{"compound": "Cd2OTe", "space_group": "P3m1, no. 156", "system": "under 1 GPa pressure", "method": "PBEsol", "calculated Eg [eV]": 0.0}